crystal, space group, system, theory, remark, γ_surf [J/m2]
(110)-oriented L21 YPd₂Sn surface, -, 7.1-Å-thick slab, HSE06, doubtful: it includes the strain energy of another functional's geometry, 1.07
(100)-oriented tetragonal MnPt₇Si₂ surface, "I4/mmm, tetragonal", 3.9-Å-thick slab, LDA, not the ground state; doubtful: it includes the strain energy of another functional's geometry, 2.39
(110)-oriented monoclinic Ta₃MoN₄ surface, "P2/m, monoclinic", 10.0-Å-thick slab, HSE06, doubtful: it includes the strain energy of another functional's geometry, 2.38
(112̄0)-oriented trigonal CsHgInCl₆ surface, "P312, trigonal", 6.8-Å-thick slab, HSE06, -, 0.05